Crystal  Symmetry  System  Theory  Remark  Effective mass of electrons [m_0]  observed
ZrTiO4  P-4m2  -  r2SCAN+rVV10  doubtful  1.18  -
Cs2AgBiF6  Fm-3m  -  PBE  -  0.74  -
Cd3F2Br2Cl2  Fmmm  -1% uniaxial strain along [001]  PBE  -  0.30  -
Ga2PAs  Pmn21  -  PBEsol  -  0.07  -
LiNbO3  C2/m  +0.8% uniaxial strain along [010]  LDA  -  1.24  -
K2LiLuCl6  R-3m  -  r²SCAN  -  0.71  -
Cd4S2SeTe  Pm  -  r²SCAN  -  0.12  -
K2PO3F  Pnma  +2.4% uniaxial strain along [100], other dimensions held  PBEsol  -  0.53  -
cubic perovskite KPbBr3  Pm-3m  -  SCAN  -  0.21  -
Hf3Zr2S10  C2/m  +2% uniaxial strain along [010]  PBE+D3(BJ)  -  0.60  -
GaAlAs2  P3m1  -  GLLB-SC  -  0.09  -
TiCl4  P2/c  -  r2SCAN+rVV10  doubtful  4.03  -
TlInSeTe  Ima2  +2% biaxial strain in the (010) plane  PBEsol  doubtful  0.42  -
CdPtCl6  R-3m  -  PBE+D3(BJ)  doubtful  0.46  -
ilmenite-type LiAsO3  R-3  -  vdW-DF-cx  -  0.50  -
Be3ZnO4  Amm2  +2.25% uniaxial strain along [010], other dimensions held  r²SCAN  -  0.47  -
LiAgCO3  Cc  -  PBEsol  -  0.67  -
SnGeSe2  Pmn21  +0.8% biaxial strain in the (010) plane  SCAN  -  0.29  -
InAl2B2N5  R3m  -  revPBE  -  0.48  -
AlN  -  -1.5% uniaxial strain along [11-20]  r²SCAN  -  0.30  -
Y6InAlN8  C2/m  -  PBEsol  doubtful  0.29  -
W2MoS4Se2  P3m1  +2% uniaxial strain along [0001], other dimensions held  PBE+D3(BJ)  doubtful  0.57  -
Hf2TiGeO8  P2  -  PBEsol  doubtful  1.14  -
perovskite BaSnO3  -  -0.5% uniaxial strain along [001]  GLLB-SC  -  0.23  BaSnO3 (cubic perovskite, Pm-3m): electron mass = 0.36 m_e (film, 7.6e+20 carriers per cm³, heavily n-type doped, nonparabolic band)
LiNbS3  R-3  -1.5% uniaxial strain along [1-100]  WC  doubtful  0.84  -
SiGe5N8  Pm  -  vdW-DF2  -  0.31  -
Na3H6TaO7  R3  +0.8% biaxial strain in the (0001) plane  LDA  -  0.54  -
Mg2SnGeO6  R3  +2% biaxial strain in the (11-20) plane  PBE+D3(BJ)  -  0.30  -
ScBN2  Pna21  -  PBE  -  0.99  -
SnPtS2Se2  Pm  -  LAK  -  0.70  -
spinel CoRh2O4  -  +2% biaxial strain in the (001) plane, other dimensions held  r²SCAN  -  0.57  -
Na2LiAlH6  Fm-3m  +1% uniaxial strain along [110]  r²SCAN  -  0.53  -